Simulation summary

compound & space group & case & method & strain energy [meV/atom] & mean biaxial stress (tension positive) [GPa] \\
\hline
Y6CoBiSb & P-6 & +2% biaxial strain in the (10-10) plane & PET-MAD-S 1.6 (machine-learned potential) & 4.281 & 1.487 \\
Mn$_{2}$PdNiSb$_{2}$ & R3m & +2% (0001) biaxial strain & MACE-MPA-0 (machine-learned potential) & 7.096 & 2.986 \\